DFT results

r²SCAN run on KNi2As2 [I4/mmm] finished: density = 5.06 g/cc, E_hull (compound itself excluded from the hull) = 16 meV per atom, E_coh = 3.62 eV per atom, N(EF) = 0.53 per eV per atom
r²SCAN run on Sc-Pt-Al compound ScPt4Al [I4/mmm] finished: density = 15.41 g/cc, E_hull (compound itself excluded from the hull) = -21 meV per atom, E_coh = 6.19 eV per atom, N(EF) = 0.26 per eV per atom
r2SCAN+rVV10 run on Ac3Fr2SbPo4 [R-3m] finished: density = 7.40 g/cc, E_hull (compound itself excluded from the hull) = 3 meV per atom
r2SCAN+U run on Ba3BiMnF5 (barium bismuth manganese fluoride) [P4/nmm] finished: density = 5.73 g/cc, E_hull (compound itself excluded from the hull) = -19 meV per atom